Relaxed structures from a DFT study of interstitial He at the Si core of the Lomer edge dislocation in SiC (F-43m)

They can include metastable forms and reference structures, such as a clean host or a free molecule. Learned potentials proposed many of the starting structures, and made any amorphous part.

The defect in the dipole's cell (C280HeSi280), relaxed in r2SCAN:
561
Lattice="15.3561 -15.482 -1.5404 15.3562 15.482 1.5401 0 0 12.3218" pbc="T T T"
Si 15.315 -13.82 0
C 13.917 -12.653 0
C 16.97 -12.725 0
Si 15.747 -9.397 0
Si 18.827 -9.44 0.001
Si 12.737 -9.321 0
Si 9.729 -9.209 0
C 14.276 -8.266 0
C 17.313 -8.303 0
C 20.429 -8.347 0.002
C 8.187 -8.197 0
C 11.27 -8.209 0
Si 6.649 -5.163 0
Si 9.726 -5.163 0
Si 12.734 -5.073 -0.001
Si 15.73 -4.989 0
Si 18.819 -4.946 0
Si 21.965 -4.877 0
Si 25.122 -4.877 0
C 8.187 -4.178 0.002
C 5.178 -4.061 0
C 11.196 -4.06 0
C 14.163 -3.907 0
C 17.213 -3.859 0
C 20.338 -3.789 0
C 26.749 -3.789 0
C 23.543 -3.691 0
Si 7.034 -1.07 0.039
Si 9.34 -1.07 0.039
Si 4.182 -0.68 0
Si 12.192 -0.679 0
Si 1.127 -0.583 0
Si 15.247 -0.583 0
Si 18.353 -0.515 0
Si 28.734 -0.515 0
Si 21.549 -0.364 0
Si 25.538 -0.364 0
C 15.068 -14.906 1.54
Si 14.075 -11.565 1.54
Si 17.125 -11.632 1.54
C 18.761 -10.56 1.54
C 15.665 -10.49 1.54
C 12.678 -10.376 1.54
Si 8.187 -7.186 1.54
Si 11.273 -7.189 1.54
Si 14.287 -7.197 1.54
Si 17.324 -7.192 1.54
Si 20.433 -7.2 1.541
Si 23.543 -7.204 1.541
C 6.64 -6.179 1.54
C 9.734 -6.179 1.54
C 12.778 -6.121 1.54
C 15.787 -6.082 1.54
C 18.865 -6.072 1.541
C 21.988 -6.032 1.541
Si 5.242 -3.03 1.548
Si 11.132 -3.029 1.548
Si 14.04 -2.823 1.54
Si 17.095 -2.758 1.54
Si 20.255 -2.665 1.54
Si 26.832 -2.665 1.54
Si 23.543 -2.535 1.54
C 3.93 -1.761 1.541
C 12.444 -1.761 1.541
C 15.463 -1.67 1.54
C 18.558 -1.611 1.54
C 28.529 -1.611 1.54
C 21.77 -1.479 1.54
C 25.317 -1.479 1.54
Si 6.242 1.438 1.54
Si 10.133 1.438 1.54
Si 3.051 1.598 1.541
Si 13.324 1.598 1.541
Si 16.415 1.662 1.54
Si 19.438 1.758 1.54
Si 27.65 1.758 1.54
Si 22.255 2.085 1.54
Si 24.833 2.086 1.54
C 8.188 2.419 1.538
C 4.782 2.656 1.54
C 11.592 2.656 1.54
C 14.76 2.757 1.54
C 17.814 2.829 1.54
C 20.701 3.047 1.54
C 26.387 3.048 1.54
C 23.544 3.322 1.54
Si 6.619 5.953 1.542
Si 9.756 5.953 1.542
Si 12.904 6.042 1.541
Si 15.983 6.084 1.54
Si 18.993 6.161 1.54
Si 22.002 6.273 1.54
C 8.187 7.115 1.541
C 11.301 7.135 1.542
C 14.418 7.179 1.541
C 17.454 7.216 1.54
C 20.461 7.273 1.54
Si 18.997 10.408 1.54
Si 12.912 10.536 1.54
Si 16 10.493 1.54
C 14.518 11.623 1.54
C 17.568 11.575 1.54
Si 8.187 -3.187 1.55
C 6.762 -2.071 1.562
C 9.613 -2.071 1.562
Si 15.315 -13.82 3.081
C 13.917 -12.653 3.08
C 16.97 -12.725 3.081
Si 15.749 -9.398 3.08
Si 18.828 -9.441 3.08
Si 12.738 -9.321 3.08
Si 9.729 -9.209 3.08
C 14.278 -8.267 3.08
C 17.314 -8.304 3.08
C 20.431 -8.35 3.08
C 8.187 -8.198 3.08
C 11.271 -8.21 3.08
Si 6.647 -5.169 3.083
Si 9.728 -5.169 3.083
Si 12.738 -5.078 3.083
Si 15.731 -4.989 3.081
Si 18.819 -4.946 3.08
Si 21.965 -4.877 3.08
Si 25.122 -4.877 3.08
C 8.187 -4.189 3.086
C 5.173 -4.07 3.085
C 11.201 -4.07 3.085
C 14.164 -3.908 3.081
C 17.213 -3.859 3.081
C 20.338 -3.789 3.08
C 26.749 -3.789 3.08
C 23.543 -3.69 3.08
Si 7.037 -1.045 3.085
Si 9.337 -1.045 3.086
Si 4.179 -0.679 3.08
Si 12.195 -0.679 3.08
Si 1.127 -0.583 3.081
Si 15.248 -0.583 3.081
Si 18.353 -0.515 3.081
Si 28.734 -0.515 3.08
Si 21.549 -0.363 3.081
Si 25.538 -0.363 3.08
C 5.901 0.376 3.08
C 10.473 0.376 3.08
C 2.801 0.514 3.081
C 13.573 0.514 3.08
C 16.662 0.576 3.081
C 19.76 0.673 3.081
C 27.327 0.673 3.08
C 22.725 1.069 3.081
C 24.362 1.069 3.081
Si 8.187 3.582 3.08
Si 4.909 3.763 3.081
Si 11.466 3.762 3.081
Si 14.606 3.85 3.081
Si 17.656 3.917 3.08
Si 20.608 4.099 3.08
Si 26.479 4.099 3.08
Si 23.544 4.287 3.08
C 6.596 4.788 3.081
C 9.779 4.788 3.081
C 12.97 4.922 3.081
C 16.066 4.991 3.08
C 19.053 5.106 3.08
C 22.013 5.268 3.08
C 25.074 5.268 3.08
Si 11.297 8.282 3.081
Si 14.406 8.29 3.081
Si 17.443 8.284 3.08
Si 20.458 8.293 3.08
C 9.743 9.45 3.081
C 12.865 9.41 3.081
C 15.944 9.4 3.081
C 18.953 9.361 3.08
Si 14.636 12.724 3.081
Si 17.69 12.659 3.081
C 16.268 13.812 3.081
C 15.068 -14.906 4.621
Si 14.075 -11.565 4.621
Si 17.125 -11.632 4.621
C 18.761 -10.56 4.621
C 15.665 -10.49 4.621
C 12.678 -10.375 4.621
Si 8.187 -7.188 4.621
Si 11.275 -7.192 4.621
Si 14.29 -7.2 4.621
Si 17.325 -7.192 4.62
Si 20.434 -7.2 4.62
Si 23.543 -7.204 4.62
C 6.639 -6.185 4.621
C 9.736 -6.185 4.621
C 12.781 -6.125 4.621
C 15.788 -6.083 4.621
C 18.866 -6.072 4.62
C 21.988 -6.032 4.62
Si 8.187 -3.182 4.621
Si 5.248 -3.023 4.621
Si 11.126 -3.023 4.621
Si 14.04 -2.823 4.621
Si 17.094 -2.758 4.621
Si 20.255 -2.665 4.621
Si 26.832 -2.665 4.621
Si 23.544 -2.535 4.621
C 6.771 -2.056 4.621
C 9.604 -2.056 4.621
C 3.931 -1.761 4.621
C 12.443 -1.761 4.621
C 15.462 -1.67 4.621
C 18.558 -1.611 4.621
C 28.529 -1.611 4.621
C 21.77 -1.479 4.621
C 25.317 -1.479 4.621
Si 6.237 1.435 4.621
Si 10.138 1.435 4.621
Si 3.05 1.597 4.621
Si 13.325 1.597 4.621
Si 16.416 1.662 4.621
Si 19.438 1.758 4.621
Si 27.65 1.758 4.621
Si 22.255 2.086 4.621
Si 24.833 2.086 4.621
C 8.187 2.412 4.621
C 4.782 2.655 4.621
C 11.593 2.655 4.621
C 14.76 2.757 4.621
C 17.814 2.829 4.621
C 20.7 3.048 4.621
C 26.387 3.048 4.621
C 23.544 3.322 4.621
Si 6.622 5.949 4.621
Si 9.753 5.949 4.621
Si 12.902 6.041 4.621
Si 15.982 6.084 4.62
Si 18.992 6.16 4.62
Si 22.002 6.273 4.62
C 8.187 7.114 4.621
C 11.3 7.132 4.621
C 14.417 7.178 4.621
C 17.453 7.215 4.62
C 20.46 7.272 4.62
Si 18.992 10.403 4.623
Si 12.912 10.536 4.621
Si 15.999 10.493 4.621
C 14.517 11.623 4.621
C 17.567 11.574 4.621
Si 15.315 -13.82 6.161
C 13.917 -12.653 6.161
C 16.97 -12.725 6.161
Si 15.748 -9.398 6.161
Si 18.827 -9.44 6.16
Si 12.738 -9.321 6.161
Si 9.729 -9.209 6.162
C 14.277 -8.267 6.162
C 17.313 -8.303 6.161
C 20.429 -8.347 6.159
C 8.187 -8.198 6.162
C 11.271 -8.21 6.162
Si 6.647 -5.169 6.159
Si 9.728 -5.169 6.159
Si 12.738 -5.078 6.159
Si 15.731 -4.989 6.161
Si 18.819 -4.946 6.161
Si 21.965 -4.877 6.161
Si 25.122 -4.877 6.161
C 8.187 -4.189 6.156
C 5.173 -4.07 6.157
C 11.201 -4.07 6.156
C 14.164 -3.908 6.161
C 17.214 -3.859 6.161
C 20.338 -3.789 6.161
C 26.749 -3.789 6.161
C 23.543 -3.691 6.161
Si 7.037 -1.045 6.156
Si 9.338 -1.045 6.156
Si 4.179 -0.679 6.161
Si 12.195 -0.679 6.161
Si 1.127 -0.583 6.161
Si 15.248 -0.583 6.161
Si 18.353 -0.515 6.161
Si 28.734 -0.515 6.161
Si 21.549 -0.363 6.161
Si 25.538 -0.363 6.161
C 5.901 0.376 6.162
C 10.473 0.376 6.162
C 2.801 0.514 6.161
C 13.573 0.514 6.161
C 16.662 0.576 6.161
C 19.76 0.673 6.161
C 27.327 0.673 6.161
C 22.725 1.069 6.161
C 24.362 1.069 6.161
Si 8.187 3.582 6.162
Si 4.909 3.763 6.161
Si 11.466 3.763 6.161
Si 14.606 3.85 6.161
Si 17.656 3.917 6.161
Si 20.608 4.099 6.161
Si 26.479 4.099 6.161
Si 23.544 4.287 6.161
C 6.596 4.788 6.16
C 9.779 4.788 6.16
C 12.97 4.922 6.161
C 16.066 4.992 6.161
C 19.053 5.106 6.161
C 22.013 5.268 6.161
C 25.074 5.268 6.161
Si 11.297 8.282 6.16
Si 14.406 8.29 6.161
Si 17.441 8.282 6.161
Si 20.456 8.29 6.161
C 9.743 9.45 6.161
C 12.865 9.41 6.16
C 15.943 9.399 6.161
C 18.95 9.357 6.161
Si 14.636 12.724 6.161
Si 17.691 12.659 6.161
C 16.268 13.812 6.161
C 15.069 -14.906 7.701
Si 14.074 -11.565 7.701
Si 17.123 -11.632 7.701
C 18.758 -10.557 7.7
C 15.664 -10.49 7.701
C 12.677 -10.376 7.702
Si 8.187 -7.185 7.702
Si 11.273 -7.189 7.702
Si 14.287 -7.197 7.702
Si 17.324 -7.192 7.701
Si 20.433 -7.2 7.701
Si 23.543 -7.204 7.701
C 6.64 -6.179 7.702
C 9.735 -6.179 7.702
C 12.778 -6.121 7.702
C 15.787 -6.082 7.701
C 18.865 -6.072 7.701
C 21.988 -6.033 7.701
Si 8.187 -3.187 7.692
Si 5.242 -3.029 7.694
Si 11.132 -3.029 7.694
Si 14.04 -2.823 7.701
Si 17.095 -2.758 7.701
Si 20.255 -2.665 7.701
Si 26.832 -2.665 7.701
Si 23.544 -2.535 7.701
C 6.762 -2.071 7.68
C 9.613 -2.071 7.68
C 3.93 -1.761 7.701
C 12.444 -1.761 7.701
C 15.463 -1.67 7.701
C 18.558 -1.611 7.701
C 28.529 -1.611 7.701
C 21.77 -1.479 7.701
C 25.317 -1.479 7.701
Si 6.242 1.438 7.702
Si 10.133 1.438 7.702
Si 3.051 1.598 7.701
Si 13.324 1.598 7.701
Si 16.416 1.662 7.701
Si 19.438 1.758 7.701
Si 27.65 1.758 7.701
Si 22.255 2.085 7.701
Si 24.833 2.086 7.701
C 8.188 2.419 7.704
C 4.782 2.656 7.702
C 11.592 2.656 7.702
C 14.76 2.757 7.701
C 17.814 2.829 7.701
C 20.7 3.047 7.701
C 26.387 3.048 7.701
C 23.544 3.322 7.701
Si 6.619 5.953 7.699
Si 9.756 5.953 7.699
Si 12.903 6.042 7.7
Si 15.983 6.084 7.702
Si 18.993 6.161 7.702
Si 22.002 6.273 7.702
C 8.187 7.116 7.7
C 11.301 7.135 7.7
C 14.418 7.178 7.701
C 17.454 7.215 7.702
C 20.46 7.272 7.702
Si 18.992 10.403 7.699
Si 12.912 10.535 7.701
Si 15.999 10.493 7.701
C 14.517 11.623 7.701
C 17.567 11.574 7.701
Si 15.313 -13.82 9.242
C 13.916 -12.653 9.242
C 16.966 -12.725 9.242
Si 15.747 -9.397 9.242
Si 18.827 -9.44 9.241
Si 12.737 -9.321 9.242
Si 9.729 -9.209 9.242
C 14.276 -8.266 9.242
C 17.312 -8.303 9.241
C 20.429 -8.347 9.241
C 8.187 -8.197 9.242
C 11.27 -8.209 9.242
Si 6.649 -5.163 9.241
Si 9.726 -5.163 9.241
Si 12.734 -5.073 9.242
Si 15.73 -4.989 9.241
Si 18.819 -4.946 9.241
Si 21.965 -4.877 9.241
Si 25.122 -4.877 9.241
C 8.187 -4.178 9.24
C 5.178 -4.061 9.242
C 11.196 -4.06 9.242
C 14.163 -3.907 9.242
C 17.213 -3.859 9.241
C 20.338 -3.789 9.241
C 26.749 -3.789 9.241
C 23.543 -3.691 9.241
Si 7.034 -1.069 9.202
Si 9.34 -1.069 9.203
Si 4.182 -0.679 9.242
Si 12.191 -0.679 9.242
Si 1.128 -0.583 9.241
Si 15.247 -0.583 9.241
Si 18.353 -0.515 9.241
Si 28.734 -0.515 9.241
Si 21.549 -0.364 9.241
Si 25.538 -0.364 9.241
C 5.914 0.374 9.242
C 10.459 0.374 9.242
C 2.803 0.514 9.241
C 13.571 0.515 9.241
C 16.662 0.576 9.241
C 19.76 0.673 9.241
C 27.327 0.673 9.241
C 22.725 1.069 9.241
C 24.362 1.069 9.241
Si 8.188 3.605 9.241
Si 4.906 3.768 9.238
Si 11.469 3.768 9.238
Si 14.608 3.85 9.241
Si 17.657 3.917 9.242
Si 20.609 4.099 9.242
Si 26.478 4.099 9.242
Si 23.544 4.287 9.242
C 6.591 4.797 9.238
C 9.784 4.797 9.238
C 12.973 4.925 9.241
C 16.067 4.992 9.242
C 19.053 5.106 9.242
C 22.013 5.268 9.242
C 25.074 5.268 9.242
Si 11.298 8.282 9.241
Si 14.407 8.29 9.241
Si 17.443 8.284 9.242
Si 20.458 8.293 9.242
C 9.743 9.449 9.241
C 12.866 9.41 9.241
C 15.944 9.4 9.241
C 18.953 9.361 9.242
Si 14.636 12.724 9.241
Si 17.69 12.659 9.241
C 16.268 13.812 9.241
C 15.069 -14.906 10.782
Si 14.074 -11.565 10.782
Si 17.123 -11.632 10.782
C 18.758 -10.557 10.782
C 15.664 -10.49 10.782
C 12.677 -10.375 10.782
Si 8.187 -7.185 10.782
Si 11.272 -7.188 10.782
Si 14.287 -7.197 10.782
Si 17.324 -7.191 10.782
Si 20.433 -7.2 10.782
Si 23.543 -7.204 10.782
C 6.641 -6.178 10.782
C 9.734 -6.178 10.782
C 12.777 -6.12 10.782
C 15.786 -6.082 10.782
C 18.865 -6.072 10.782
C 21.988 -6.033 10.782
Si 8.187 -3.174 10.782
Si 5.256 -3.014 10.782
Si 11.119 -3.014 10.782
Si 14.038 -2.822 10.782
Si 17.094 -2.758 10.782
Si 20.255 -2.665 10.782
Si 26.832 -2.665 10.782
Si 23.544 -2.536 10.782
C 6.777 -2.042 10.782
C 9.597 -2.042 10.781
C 3.932 -1.76 10.782
C 12.442 -1.759 10.782
C 15.461 -1.67 10.782
C 18.557 -1.611 10.782
C 28.53 -1.611 10.782
C 21.77 -1.479 10.782
C 25.317 -1.479 10.782
He 8.188 0.208 10.785
Si 6.207 1.455 10.782
Si 10.167 1.456 10.782
Si 3.043 1.598 10.782
Si 13.331 1.598 10.782
Si 16.417 1.662 10.782
Si 19.438 1.758 10.782
Si 27.649 1.758 10.782
Si 22.255 2.085 10.782
Si 24.832 2.086 10.782
C 8.189 2.487 10.782
C 4.764 2.663 10.782
C 11.609 2.663 10.782
C 14.765 2.757 10.782
C 17.815 2.829 10.782
C 20.701 3.047 10.782
C 26.386 3.048 10.782
C 23.544 3.322 10.782
Si 6.619 5.953 10.782
Si 9.756 5.953 10.782
Si 12.904 6.042 10.782
Si 15.984 6.084 10.782
Si 18.993 6.161 10.782
Si 22.002 6.273 10.782
C 8.187 7.116 10.782
C 11.302 7.135 10.782
C 14.418 7.179 10.782
C 17.455 7.216 10.782
C 20.461 7.273 10.782
Si 18.997 10.408 10.783
Si 12.912 10.535 10.782
Si 16 10.493 10.782
C 14.518 11.623 10.782
C 17.568 11.575 10.782
C 5.914 0.373 12.322
C 10.46 0.374 12.322
C 2.803 0.514 12.323
C 13.571 0.514 12.322
C 16.662 0.576 12.322
C 19.76 0.673 12.322
C 27.327 0.673 12.322
C 22.725 1.068 12.322
C 24.362 1.069 12.322
Si 8.188 3.604 12.323
Si 4.906 3.768 12.325
Si 11.469 3.768 12.325
Si 14.608 3.85 12.322
Si 17.657 3.917 12.322
Si 20.609 4.099 12.322
Si 26.478 4.099 12.322
Si 23.543 4.287 12.322
C 6.591 4.796 12.326
C 9.784 4.796 12.326
C 12.973 4.925 12.323
C 16.067 4.992 12.322
C 19.054 5.106 12.322
C 22.013 5.268 12.322
C 25.074 5.268 12.322
Si 11.298 8.282 12.323
Si 14.407 8.29 12.322
Si 17.444 8.285 12.322
Si 20.459 8.294 12.322
C 9.743 9.449 12.322
C 12.866 9.41 12.322
C 15.944 9.4 12.322
C 18.953 9.362 12.322
Si 14.637 12.724 12.322
Si 17.692 12.66 12.322
C 16.269 13.812 12.322
